Relaxed structures from a DFT study of Mo substituting for Sc at the Σ11 (113)[1-10] symmetric tilt grain boundary in L12 Al3Sc

They can include metastable forms and reference structures, such as a clean host or a free molecule. Learned potentials proposed many of the starting structures, and made any amorphous part.

A periodic cell (Al132MoSc43), relaxed in r2SCAN with the first 24 atoms held:
176
Lattice="11.5587 0 0 -2.8897 9.5839 0 0 0 27.6791" pbc="T T T"
Al 4.335 4.705 0
Al 10.114 4.705 0
Sc 1.445 4.833 0
Sc 7.224 4.833 0
Al 0.033 9.565 0
Al 2.856 9.565 0
Al 5.812 9.565 0
Al 8.636 9.565 0
Al -0.01 2.573 1.354
Al 2.9 2.573 1.354
Al 5.769 2.573 1.354
Al 8.679 2.573 1.354
Al 1.445 7.404 1.386
Al 7.224 7.404 1.386
Sc -1.445 7.397 1.471
Sc 4.335 7.397 1.471
Sc -1.445 7.397 26.208
Sc 4.335 7.397 26.208
Al -0.01 2.573 26.325
Al 2.9 2.573 26.325
Al 5.769 2.573 26.325
Al 8.679 2.573 26.325
Al 1.445 7.404 26.293
Al 7.224 7.404 26.293
Sc 4.333 0.409 2.62
Sc 10.113 0.411 2.619
Al 1.445 0.463 2.562
Al 7.224 0.463 2.563
Al 0.007 5.188 2.558
Al 2.882 5.189 2.558
Al 5.788 5.188 2.557
Al 8.662 5.188 2.557
Sc 1.444 3.044 3.841
Al 4.334 3.046 3.813
Sc 7.225 3.044 3.841
Al 10.114 3.045 3.817
Al 0.002 7.839 3.858
Al 2.887 7.84 3.858
Al 5.782 7.84 3.856
Al 8.666 7.84 3.858
Sc 4.334 5.655 5.047
Al 0.001 0.869 5.078
Al 2.884 0.869 5.077
Al 5.785 0.87 5.077
Al 8.665 0.869 5.079
Sc -1.445 5.654 5.051
Al 1.444 5.66 5.061
Al 7.225 5.66 5.058
Al -0.002 3.481 6.317
Al 2.891 3.484 6.309
Al 5.777 3.483 6.309
Al 8.672 3.481 6.317
Al -1.446 8.267 6.324
Sc 1.445 8.272 6.316
Al 4.335 8.268 6.319
Sc 7.223 8.27 6.314
Al 4.333 1.303 7.54
Al 10.113 1.304 7.547
Al 2.889 6.086 7.545
Al 5.775 6.087 7.542
Sc 1.449 1.3 7.552
Sc 7.219 1.298 7.554
Al -0.001 6.087 7.553
Al 8.671 6.088 7.551
Al 1.444 3.912 8.8
Sc 4.333 3.925 8.786
Al 7.224 3.906 8.802
Sc 10.113 3.915 8.826
Al 0.004 8.702 8.778
Al 2.882 8.701 8.779
Al 5.787 8.699 8.781
Al 8.664 8.698 8.782
Al 0.021 1.745 10.008
Al 2.898 1.743 9.998
Al 5.767 1.741 9.999
Al 8.648 1.743 10.009
Al -1.444 6.527 10.043
Sc 1.458 6.531 10.03
Sc 7.209 6.507 10.02
Al 4.332 6.512 10.056
Sc -1.443 9.169 11.223
Sc 4.333 9.162 11.224
Al 2.922 4.329 11.313
Al 5.742 4.327 11.316
Al 0.035 4.372 11.293
Al 8.635 4.371 11.296
Al 7.222 9.116 11.276
Al 1.446 9.154 11.313
Mo 4.332 2.125 12.199
Sc 10.114 2.186 12.377
Al 1.553 2.163 12.517
Al 7.116 2.164 12.519
Al 0.006 7.023 12.493
Al 2.906 7.008 12.496
Al 5.753 6.99 12.485
Al 8.671 7.005 12.483
Al 0.052 0.035 13.827
Al 2.876 0.03 13.79
Al 5.793 0.033 13.791
Al 8.613 0.038 13.825
Sc 1.439 4.766 13.842
Al 4.332 4.846 13.804
Sc 7.23 4.771 13.845
Al -1.444 4.885 13.837
Sc 4.333 2.214 15.143
Al -0.017 7.016 15.192
Al 2.892 7.019 15.186
Al 5.768 7.035 15.18
Al 8.691 7.031 15.186
Al 1.416 2.221 15.27
Al 7.25 2.217 15.27
Sc 10.113 2.201 15.312
Al 1.444 9.15 16.34
Al 0 4.415 16.392
Al 2.894 4.407 16.365
Al 5.774 4.404 16.363
Al 8.669 4.414 16.392
Al 7.223 9.132 16.394
Sc -1.438 9.196 16.438
Sc 4.325 9.194 16.435
Al 4.333 6.55 17.633
Al -1.444 6.558 17.648
Al 0.002 1.756 17.688
Al 2.905 1.764 17.654
Al 5.764 1.764 17.652
Al 8.664 1.754 17.688
Sc 7.222 6.548 17.657
Sc 1.446 6.559 17.654
Al 1.447 3.931 18.869
Sc 4.335 3.943 18.87
Al 7.221 3.929 18.873
Sc 10.112 3.937 18.876
Al 0.003 8.731 18.887
Al 2.885 8.732 18.887
Al 5.78 8.725 18.892
Al 8.666 8.726 18.893
Sc 1.449 1.322 20.131
Al 4.335 1.33 20.133
Sc 7.22 1.319 20.131
Al -0.001 6.108 20.132
Al 2.889 6.106 20.129
Al 5.778 6.105 20.13
Al 8.67 6.107 20.134
Al 10.113 1.325 20.152
Al 0 3.502 21.366
Al 2.89 3.502 21.364
Al 5.778 3.5 21.365
Al 8.668 3.5 21.368
Al -1.445 8.281 21.353
Sc 1.445 8.291 21.357
Al 4.333 8.282 21.354
Sc 7.223 8.286 21.364
Al 0.004 0.88 22.603
Al 2.888 0.882 22.601
Al 5.783 0.881 22.602
Al 8.665 0.88 22.604
Sc -1.445 5.667 22.632
Al 1.445 5.674 22.621
Sc 4.334 5.667 22.628
Al 7.224 5.671 22.624
Sc 1.445 3.053 23.839
Sc 7.224 3.051 23.84
Al 0.003 7.849 23.82
Al 2.887 7.847 23.82
Al 5.781 7.849 23.821
Al 8.667 7.848 23.822
Al 4.335 3.054 23.864
Al 10.114 3.052 23.864
Sc 4.335 0.414 25.059
Sc 10.114 0.413 25.059
Al 1.445 0.468 25.117
Al 7.224 0.467 25.117
Al 0.009 5.192 25.121
Al 2.881 5.194 25.121
Al 5.787 5.191 25.121
Al 8.66 5.193 25.122

A periodic cell (Al132MoSc43), relaxed in r2SCAN with the first 24 atoms held:
176
Lattice="11.5587 0 0 -2.8897 9.5839 0 0 0 27.6791" pbc="T T T"
Al 4.335 4.705 0
Al 10.114 4.705 0
Sc 1.445 4.833 0
Sc 7.224 4.833 0
Al 0.033 9.565 0
Al 2.856 9.565 0
Al 5.812 9.565 0
Al 8.636 9.565 0
Al -0.01 2.573 1.354
Al 2.9 2.573 1.354
Al 5.769 2.573 1.354
Al 8.679 2.573 1.354
Al 1.445 7.404 1.386
Al 7.224 7.404 1.386
Sc -1.445 7.397 1.471
Sc 4.335 7.397 1.471
Sc -1.445 7.397 26.208
Sc 4.335 7.397 26.208
Al -0.01 2.573 26.325
Al 2.9 2.573 26.325
Al 5.769 2.573 26.325
Al 8.679 2.573 26.325
Al 1.445 7.404 26.293
Al 7.224 7.404 26.293
Sc 4.334 0.414 2.62
Sc 10.113 0.414 2.621
Al 1.445 0.465 2.565
Al 7.224 0.465 2.562
Al 0.009 5.192 2.559
Al 2.881 5.193 2.561
Al 5.788 5.192 2.561
Al 8.661 5.192 2.559
Sc 1.446 3.048 3.842
Sc 7.224 3.049 3.84
Al 4.334 3.052 3.819
Al 10.114 3.052 3.815
Al 0.002 7.846 3.856
Al 2.884 7.845 3.857
Al 5.785 7.845 3.857
Al 8.667 7.847 3.857
Sc -1.444 5.664 5.05
Al 0.005 0.873 5.077
Al 2.886 0.874 5.077
Al 5.781 0.879 5.076
Al 8.666 0.877 5.076
Al 1.445 5.671 5.059
Sc 4.335 5.667 5.06
Al 7.225 5.671 5.057
Al 0.001 3.498 6.317
Al 2.894 3.495 6.317
Al 5.774 3.493 6.313
Al 8.671 3.496 6.313
Al -1.444 8.278 6.318
Sc 1.451 8.285 6.32
Al 4.333 8.277 6.331
Sc 7.217 8.285 6.322
Al 4.339 1.314 7.545
Sc 7.225 1.317 7.528
Al 10.108 1.311 7.548
Al 0 6.1 7.543
Al 2.896 6.111 7.549
Al 8.672 6.099 7.544
Sc 1.446 1.307 7.555
Al 5.768 6.111 7.551
Al 1.446 3.931 8.793
Sc 4.34 3.938 8.815
Al 7.223 3.917 8.802
Sc 10.107 3.923 8.812
Al 0.019 8.723 8.78
Al 2.909 8.73 8.808
Al 5.759 8.727 8.81
Al 8.651 8.72 8.783
Al -0.013 1.736 9.994
Al 2.907 1.737 9.99
Al 5.805 1.714 9.997
Al 8.641 1.712 10
Al -1.445 6.545 10.034
Sc 1.444 6.544 10.006
Sc 7.226 6.533 10.008
Al 4.336 6.587 10.059
Sc -1.443 9.18 11.216
Mo 4.331 9.188 11.194
Al 0.01 4.404 11.287
Al 2.901 4.421 11.29
Al 5.781 4.405 11.285
Al 8.648 4.388 11.281
Al 1.5 9.134 11.276
Al 7.168 9.13 11.279
Al 7.224 2.124 12.427
Sc 4.339 2.206 12.359
Sc 10.113 2.204 12.367
Al 1.448 2.181 12.455
Al 0.02 7.039 12.48
Al 8.645 7.036 12.481
Al 2.927 7.063 12.46
Al 5.746 7.062 12.457
Al 0.022 0.008 13.815
Al 2.867 0.013 13.814
Sc 7.225 4.748 13.815
Sc 1.445 4.768 13.829
Al -1.445 4.874 13.832
Al 4.335 4.903 13.799
Al 2.94 9.583 13.803
Al 5.726 9.576 13.8
Al 1.443 2.191 15.216
Al 7.219 2.168 15.191
Al -0.022 7.009 15.178
Al 2.89 7.028 15.162
Al 5.779 7.026 15.157
Al 8.688 7.008 15.174
Sc 4.33 2.179 15.287
Sc 10.111 2.178 15.287
Al 0.004 4.395 16.372
Al 2.885 4.401 16.366
Al 5.781 4.394 16.356
Al 8.662 4.391 16.364
Al 1.441 9.125 16.398
Al 7.226 9.123 16.396
Sc -1.446 9.18 16.438
Sc 4.333 9.167 16.43
Al -1.446 6.537 17.634
Sc 1.447 6.539 17.649
Al 4.335 6.537 17.622
Sc 7.22 6.535 17.643
Al 0 1.741 17.676
Al 2.887 1.741 17.677
Al 5.78 1.737 17.669
Al 8.665 1.735 17.669
Al 1.443 3.921 18.872
Sc 4.335 3.927 18.852
Al 7.223 3.918 18.867
Sc 10.11 3.922 18.86
Al 0.003 8.711 18.893
Al 2.886 8.709 18.893
Al 5.78 8.706 18.892
Al 8.663 8.709 18.892
Sc 1.444 1.306 20.131
Al 4.333 1.314 20.138
Sc 7.224 1.306 20.126
Al 10.113 1.31 20.14
Al -0.004 6.095 20.127
Al 2.89 6.094 20.128
Al 5.779 6.092 20.125
Al 8.67 6.094 20.126
Al -0.002 3.491 21.361
Al 2.891 3.492 21.361
Al 5.777 3.491 21.359
Al 8.669 3.49 21.36
Al -1.446 8.27 21.355
Sc 1.444 8.278 21.363
Al 4.334 8.271 21.353
Sc 7.223 8.276 21.362
Al 0.002 0.873 22.601
Al 2.888 0.875 22.601
Al 5.782 0.874 22.6
Al 8.666 0.874 22.6
Sc -1.446 5.659 22.627
Al 1.445 5.664 22.618
Sc 4.334 5.659 22.626
Al 7.223 5.664 22.617
Sc 1.444 3.047 23.837
Sc 7.224 3.047 23.836
Al 0.002 7.843 23.82
Al 2.887 7.842 23.821
Al 5.781 7.842 23.82
Al 8.666 7.841 23.821
Al 4.334 3.049 23.861
Al 10.114 3.048 23.862
Sc 4.335 0.412 25.059
Sc 10.114 0.41 25.059
Al 1.445 0.466 25.116
Al 7.224 0.465 25.115
Al 0.008 5.189 25.119
Al 2.881 5.19 25.119
Al 5.787 5.188 25.119
Al 8.661 5.19 25.119

A periodic cell (Al132MoSc43), relaxed in r2SCAN with the first 24 atoms held:
176
Lattice="11.5587 0 0 -2.8897 9.5839 0 0 0 27.6791" pbc="T T T"
Al 4.335 4.705 0
Al 10.114 4.705 0
Sc 1.445 4.833 0
Sc 7.224 4.833 0
Al 0.033 9.565 0
Al 2.856 9.565 0
Al 5.812 9.565 0
Al 8.636 9.565 0
Al -0.01 2.573 1.354
Al 2.9 2.573 1.354
Al 5.769 2.573 1.354
Al 8.679 2.573 1.354
Al 1.445 7.404 1.386
Al 7.224 7.404 1.386
Sc -1.445 7.397 1.471
Sc 4.335 7.397 1.471
Sc -1.445 7.397 26.208
Sc 4.335 7.397 26.208
Al -0.01 2.573 26.325
Al 2.9 2.573 26.325
Al 5.769 2.573 26.325
Al 8.679 2.573 26.325
Al 1.445 7.404 26.293
Al 7.224 7.404 26.293
Sc 4.335 0.412 2.619
Sc 10.113 0.412 2.621
Al 1.446 0.465 2.562
Al 7.223 0.465 2.567
Al 0.009 5.192 2.555
Al 2.88 5.192 2.556
Al 5.786 5.19 2.558
Al 8.664 5.191 2.557
Sc 1.445 3.048 3.841
Al 4.334 3.054 3.815
Al 10.115 3.054 3.811
Sc 7.226 3.055 3.852
Al 0.005 7.84 3.855
Al 2.887 7.842 3.857
Al 5.781 7.844 3.859
Al 8.666 7.843 3.859
Al 0.003 0.875 5.075
Al 2.889 0.878 5.076
Al 5.783 0.876 5.077
Al 8.663 0.872 5.077
Sc -1.45 5.664 5.051
Al 1.446 5.669 5.051
Sc 4.34 5.664 5.05
Al 7.224 5.668 5.072
Al -0.001 3.497 6.309
Al 2.896 3.498 6.308
Al 5.784 3.508 6.319
Al 8.662 3.507 6.321
Al -1.451 8.265 6.332
Sc 1.445 8.277 6.325
Al 4.341 8.267 6.33
Sc 7.224 8.282 6.305
Sc 1.441 1.303 7.538
Al 4.335 1.321 7.527
Sc 7.229 1.313 7.541
Al 10.112 1.305 7.54
Al -0.019 6.102 7.545
Al 2.909 6.104 7.543
Al 5.802 6.109 7.581
Al 8.645 6.107 7.582
Al 1.445 3.927 8.784
Sc 4.332 3.929 8.799
Sc 10.117 3.917 8.8
Al 7.226 3.968 8.807
Al -0.011 8.706 8.773
Al 2.904 8.706 8.771
Al 5.804 8.681 8.786
Al 8.642 8.678 8.787
Al -0.005 1.732 9.978
Al 2.889 1.748 9.981
Al 8.662 1.745 9.98
Al 5.794 1.76 9.982
Al -1.491 6.541 10.028
Sc 1.445 6.544 9.995
Al 4.382 6.545 10.025
Mo 7.224 6.541 10.02
Sc -1.442 9.185 11.215
Sc 4.331 9.193 11.213
Al -0.012 4.417 11.278
Al 2.897 4.418 11.275
Al 5.815 4.437 11.264
Al 8.639 4.436 11.265
Al 1.446 9.124 11.279
Al 7.222 9.084 11.252
Sc 10.107 2.195 12.341
Al 1.445 2.187 12.44
Sc 4.345 2.213 12.351
Al 7.229 2.196 12.433
Al 5.782 7.008 12.448
Al 8.667 7.007 12.449
Al -0.027 7.012 12.461
Al 2.916 7.012 12.46
Al 0.028 0.018 13.808
Al 2.858 0.031 13.816
Al 5.81 0.025 13.816
Al 8.637 0.011 13.805
Sc 1.445 4.766 13.81
Al -1.454 4.879 13.811
Al 4.343 4.886 13.809
Sc 7.224 4.739 13.852
Al 1.442 2.192 15.21
Al 7.217 2.18 15.209
Al -0.015 7.009 15.165
Al 2.9 7.009 15.165
Al 5.769 7 15.176
Al 8.679 6.998 15.177
Sc 4.331 2.192 15.293
Sc 10.107 2.185 15.281
Al 0.006 4.392 16.373
Al 2.877 4.395 16.377
Al 5.784 4.391 16.382
Al 8.662 4.391 16.379
Al 1.443 9.119 16.374
Al 7.222 9.114 16.373
Sc -1.448 9.17 16.424
Sc 4.334 9.169 16.425
Al -1.446 6.535 17.636
Sc 1.443 6.538 17.649
Al 4.332 6.537 17.637
Al -0.001 1.738 17.67
Al 2.884 1.739 17.675
Al 5.779 1.738 17.675
Al 8.667 1.736 17.672
Sc 7.223 6.534 17.656
Al 1.443 3.919 18.871
Sc 4.333 3.923 18.866
Al 7.223 3.918 18.879
Sc 10.112 3.921 18.864
Al 0 8.709 18.889
Al 2.885 8.709 18.889
Al 5.781 8.708 18.891
Al 8.665 8.709 18.89
Sc 1.443 1.305 20.13
Al 4.333 1.311 20.138
Sc 7.224 1.304 20.131
Al 10.113 1.31 20.138
Al -0.001 6.092 20.128
Al 2.888 6.092 20.129
Al 5.777 6.092 20.131
Al 8.669 6.092 20.131
Al -0.002 3.49 21.362
Al 2.89 3.49 21.363
Al 5.777 3.49 21.364
Al 8.669 3.49 21.364
Al -1.446 8.27 21.353
Sc 1.443 8.276 21.361
Al 4.333 8.27 21.354
Sc 7.223 8.277 21.362
Al 0.003 0.872 22.601
Al 2.886 0.873 22.601
Al 5.782 0.873 22.602
Al 8.666 0.873 22.601
Sc -1.445 5.658 22.628
Al 1.444 5.664 22.62
Sc 4.333 5.659 22.629
Al 7.223 5.664 22.621
Sc 1.444 3.047 23.837
Sc 7.224 3.046 23.838
Al 0.002 7.842 23.82
Al 2.887 7.841 23.821
Al 5.782 7.842 23.821
Al 8.666 7.842 23.821
Al 4.334 3.048 23.863
Al 10.113 3.048 23.863
Sc 4.334 0.411 25.059
Sc 10.114 0.412 25.06
Al 1.445 0.465 25.115
Al 7.224 0.465 25.116
Al 0.008 5.19 25.12
Al 2.88 5.191 25.121
Al 5.787 5.189 25.121
Al 8.66 5.19 25.121

A periodic cell (Al132MoSc43), relaxed in r2SCAN with the first 24 atoms held:
176
Lattice="11.5587 0 0 -2.8897 9.5839 0 0 0 27.6791" pbc="T T T"
Al 4.335 4.705 0
Al 10.114 4.705 0
Sc 1.445 4.833 0
Sc 7.224 4.833 0
Al 0.033 9.565 0
Al 2.856 9.565 0
Al 5.812 9.565 0
Al 8.636 9.565 0
Al -0.01 2.573 1.354
Al 2.9 2.573 1.354
Al 5.769 2.573 1.354
Al 8.679 2.573 1.354
Al 1.445 7.404 1.386
Al 7.224 7.404 1.386
Sc -1.445 7.397 1.471
Sc 4.335 7.397 1.471
Sc -1.445 7.397 26.208
Sc 4.335 7.397 26.208
Al -0.01 2.573 26.325
Al 2.9 2.573 26.325
Al 5.769 2.573 26.325
Al 8.679 2.573 26.325
Al 1.445 7.404 26.293
Al 7.224 7.404 26.293
Sc 4.334 0.412 2.62
Sc 10.114 0.412 2.621
Al 1.445 0.465 2.564
Al 7.224 0.465 2.563
Al 0.008 5.189 2.559
Al 2.883 5.19 2.558
Al 5.788 5.189 2.558
Al 8.662 5.19 2.558
Sc 1.446 3.046 3.839
Al 4.336 3.05 3.817
Sc 7.225 3.048 3.839
Al 10.114 3.05 3.817
Al 0.003 7.844 3.859
Al 2.888 7.844 3.858
Al 5.782 7.844 3.858
Al 8.668 7.845 3.86
Al 0.003 0.876 5.079
Al 2.887 0.877 5.08
Al 5.782 0.877 5.077
Al 8.667 0.877 5.078
Sc -1.443 5.661 5.052
Al 1.446 5.665 5.057
Sc 4.336 5.66 5.051
Al 7.226 5.665 5.059
Al -0.002 3.491 6.315
Al 2.895 3.491 6.314
Al 5.781 3.494 6.313
Al 8.669 3.494 6.314
Al -1.445 8.275 6.327
Sc 1.445 8.28 6.316
Al 4.337 8.274 6.322
Sc 7.225 8.28 6.316
Al 4.334 1.32 7.536
Al 10.115 1.318 7.539
Al -0.003 6.096 7.545
Al 2.893 6.094 7.543
Al 5.781 6.093 7.547
Al 8.671 6.095 7.548
Sc 1.446 1.316 7.559
Sc 7.225 1.31 7.55
Al 1.445 3.924 8.82
Sc 4.331 3.931 8.818
Al 7.226 3.925 8.8
Sc 10.119 3.933 8.816
Al -0.002 8.718 8.784
Al 2.888 8.716 8.779
Al 5.787 8.715 8.784
Al 8.669 8.716 8.79
Al 5.782 1.748 10.001
Al 8.672 1.746 10.001
Al 0.01 1.761 10.011
Al 2.879 1.764 10.012
Al 4.328 6.534 10.049
Sc 7.226 6.535 10.029
Sc 1.445 6.553 9.982
Al -1.436 6.537 10.052
Sc -1.439 9.187 11.246
Sc 4.329 9.164 11.231
Al 0.039 4.419 11.347
Al 2.854 4.42 11.346
Al 5.769 4.403 11.308
Al 8.681 4.401 11.308
Al 1.443 9.113 11.298
Al 7.227 9.116 11.296
Sc 4.345 2.182 12.373
Sc 10.109 2.181 12.374
Al 7.227 2.176 12.455
Al 1.449 2.253 12.483
Al 0.027 6.983 12.495
Al 2.862 6.98 12.498
Al 5.744 6.995 12.496
Al 8.708 6.997 12.496
Al 0.041 0.037 13.839
Al 2.864 0.02 13.838
Al 8.625 0.003 13.838
Sc 7.225 4.748 13.839
Mo 1.452 4.773 13.835
Al -1.368 4.866 13.838
Al 4.262 4.859 13.838
Al 2.912 9.57 13.839
Al 7.217 2.175 15.222
Al 1.438 2.253 15.19
Al 0.024 6.983 15.183
Al 2.858 6.98 15.181
Al 5.741 6.996 15.18
Al 8.706 6.997 15.182
Sc 4.335 2.182 15.304
Sc 10.099 2.181 15.304
Al 0.035 4.419 16.329
Al 2.848 4.42 16.33
Al 5.765 4.403 16.369
Al 8.676 4.402 16.37
Al 1.439 9.112 16.378
Al 7.224 9.115 16.38
Sc -1.443 9.188 16.431
Sc 4.325 9.165 16.447
Al -1.439 6.537 17.625
Al 4.324 6.534 17.629
Sc 7.223 6.535 17.648
Al 5.776 1.748 17.676
Al 8.668 1.745 17.678
Al 0.005 1.761 17.665
Al 2.874 1.764 17.666
Sc 1.442 6.553 17.696
Al 1.441 3.924 18.857
Sc 4.327 3.931 18.86
Al 7.223 3.925 18.878
Sc 10.115 3.932 18.861
Al -0.006 8.718 18.893
Al 2.885 8.716 18.899
Al 5.783 8.714 18.893
Al 8.665 8.717 18.887
Sc 1.442 1.316 20.118
Al 4.331 1.32 20.143
Sc 7.223 1.31 20.127
Al 10.113 1.318 20.139
Al -0.007 6.095 20.133
Al 2.89 6.093 20.135
Al 5.779 6.092 20.131
Al 8.668 6.094 20.13
Al -0.005 3.491 21.363
Al 2.892 3.491 21.364
Al 5.778 3.494 21.365
Al 8.666 3.493 21.365
Al -1.448 8.274 21.351
Sc 1.442 8.279 21.363
Al 4.334 8.273 21.356
Sc 7.222 8.279 21.361
Al 0.002 0.876 22.599
Al 2.886 0.877 22.599
Al 5.781 0.877 22.602
Al 8.666 0.877 22.601
Sc -1.446 5.66 22.626
Al 1.443 5.665 22.621
Sc 4.333 5.659 22.627
Al 7.223 5.664 22.619
Sc 1.444 3.046 23.84
Sc 7.223 3.048 23.84
Al 0 7.844 23.819
Al 2.887 7.843 23.821
Al 5.781 7.845 23.819
Al 8.666 7.844 23.819
Al 4.334 3.048 23.861
Al 10.113 3.049 23.862
Sc 4.334 0.411 25.058
Sc 10.114 0.412 25.058
Al 1.445 0.465 25.115
Al 7.224 0.466 25.116
Al 0.007 5.189 25.12
Al 2.88 5.191 25.121
Al 5.787 5.189 25.12
Al 8.66 5.19 25.12

A slab (Al132MoSc43), relaxed in r2SCAN with the first 24 atoms held:
176
Lattice="11.5587 0 0 -2.8897 9.5839 0 0 0 39.16" pbc="T T F"
Sc -1.445 7.403 18.724
Sc 4.334 7.403 18.724
Al -0.007 2.579 18.839
Al 2.896 2.579 18.839
Al 5.773 2.579 18.839
Al 8.675 2.579 18.839
Al 1.444 7.412 18.81
Al 7.224 7.412 18.81
Al 4.334 4.71 20.189
Al 10.114 4.71 20.189
Sc 1.444 4.84 20.193
Sc 7.224 4.84 20.193
Al 0.034 9.574 20.193
Al 2.855 9.574 20.193
Al 5.814 9.574 20.193
Al 8.635 9.574 20.193
Al -0.008 2.581 21.546
Al 2.897 2.581 21.546
Al 5.772 2.581 21.546
Al 8.677 2.581 21.546
Al 1.444 7.412 21.581
Al 7.224 7.412 21.581
Sc -1.445 7.401 21.663
Sc 4.334 7.401 21.663
Sc 1.447 4.729 6.496
Sc 7.226 4.729 6.496
Al -1.442 4.985 6.548
Al 4.337 4.985 6.548
Al 0.083 9.557 6.59
Al 2.81 9.558 6.589
Al 5.862 9.557 6.59
Al 8.59 9.558 6.589
Al 1.446 2.105 7.559
Al 7.226 2.105 7.559
Al 0.027 6.993 7.623
Al 2.867 6.992 7.622
Al 5.806 6.993 7.623
Al 8.646 6.992 7.622
Sc 4.336 2.246 7.658
Sc 10.116 2.246 7.658
Al 0.001 4.365 8.936
Al 2.892 4.366 8.937
Al 5.78 4.365 8.936
Al 8.671 4.366 8.937
Sc -1.443 9.123 8.988
Sc 4.336 9.123 8.988
Al 1.447 9.155 8.992
Al 7.226 9.155 8.992
Al 2.879 1.76 10.149
Al 8.658 1.76 10.149
Al -1.443 6.514 10.123
Al 4.336 6.514 10.123
Al 0.014 1.76 10.151
Al 5.793 1.76 10.151
Sc 1.446 6.521 10.216
Sc 7.226 6.521 10.216
Al 1.446 3.929 11.433
Sc 4.336 3.929 11.42
Al 7.226 3.929 11.433
Sc 10.115 3.929 11.42
Al -0.004 8.706 11.429
Al 2.898 8.706 11.429
Al 5.775 8.706 11.429
Al 8.677 8.706 11.428
Sc 1.446 1.319 12.645
Al 4.336 1.314 12.64
Sc 7.225 1.319 12.645
Al 10.115 1.314 12.64
Al -0.004 6.1 12.666
Al 2.897 6.1 12.666
Al 5.775 6.1 12.666
Al 8.676 6.1 12.666
Al -0.003 3.492 13.894
Al 2.894 3.492 13.894
Al 5.777 3.493 13.894
Al 8.674 3.492 13.894
Al -1.444 8.284 13.896
Sc 1.446 8.288 13.885
Al 4.335 8.284 13.896
Sc 7.225 8.289 13.885
Al 0.002 0.884 15.119
Al 2.888 0.884 15.119
Al 5.782 0.884 15.12
Al 8.667 0.884 15.12
Al 1.446 5.67 15.141
Al 7.225 5.67 15.141
Sc -1.444 5.664 15.163
Sc 4.335 5.664 15.163
Al 0.003 7.851 16.342
Al 2.887 7.851 16.343
Al 5.782 7.851 16.343
Al 8.667 7.851 16.342
Sc 1.445 3.053 16.358
Al 4.335 3.053 16.385
Sc 7.225 3.053 16.358
Al 10.114 3.053 16.386
Sc 4.334 0.419 17.575
Sc 10.114 0.419 17.576
Al 1.445 0.47 17.634
Al 7.224 0.47 17.634
Al 0.01 5.196 17.64
Al 2.88 5.197 17.641
Al 5.79 5.197 17.64
Al 8.66 5.197 17.641
Al 0.011 5.199 22.747
Al 2.878 5.199 22.747
Al 5.785 5.195 22.745
Al 8.662 5.197 22.745
Sc 4.334 0.42 22.81
Sc 10.114 0.421 22.806
Al 1.445 0.47 22.755
Al 7.223 0.468 22.752
Sc 7.224 3.048 24.016
Sc 1.445 3.052 24.022
Al 4.332 3.055 24.006
Al 10.116 3.055 24.004
Al 5.778 7.854 24.044
Al 8.67 7.855 24.046
Al 0.004 7.851 24.054
Al 2.885 7.85 24.053
Sc -1.446 5.668 25.236
Al 1.445 5.677 25.24
Sc 4.334 5.669 25.233
Al 7.223 5.666 25.222
Al 0.006 0.877 25.262
Al 2.885 0.88 25.27
Al 5.783 0.879 25.268
Al 8.664 0.876 25.261
Al 0.008 3.494 26.489
Al 2.886 3.495 26.491
Al 5.783 3.494 26.478
Al 8.66 3.492 26.477
Al -1.44 8.273 26.528
Sc 1.445 8.292 26.532
Al 4.329 8.274 26.527
Sc 7.223 8.286 26.492
Sc 1.44 1.307 27.747
Al 4.334 1.324 27.722
Sc 7.23 1.318 27.738
Al 10.113 1.305 27.725
Al -0.006 6.104 27.736
Al 2.897 6.104 27.737
Al 5.79 6.094 27.699
Al 8.657 6.093 27.697
Sc 4.338 3.92 28.933
Sc 10.108 3.913 28.922
Al 1.445 3.918 29.026
Al 7.225 3.93 28.99
Al -0.003 8.725 29.022
Al 2.897 8.728 29.022
Al 5.806 8.689 28.993
Al 8.637 8.687 28.992
Mo 7.225 6.472 29.911
Al -0.013 1.753 30.194
Al 2.898 1.76 30.216
Al 5.791 1.778 30.209
Al 8.66 1.768 30.193
Sc 1.445 6.524 30.201
Al -1.548 6.554 30.163
Al 4.438 6.563 30.165
Al -0.054 4.409 31.511
Al 2.931 4.416 31.518
Al 5.826 4.472 31.46
Al 8.644 4.463 31.453
Al 7.219 9.014 31.478
Sc -1.45 9.245 31.514
Sc 4.33 9.257 31.522
Al 1.442 9.054 31.694
Al -0.227 6.91 32.536
Al 3.105 6.918 32.539
Sc 10.099 2.118 32.599
Sc 4.355 2.178 32.629
Al 1.442 2.393 32.583
Al 7.233 2.439 32.562
Al 5.889 6.975 32.576
Al 8.551 6.962 32.563
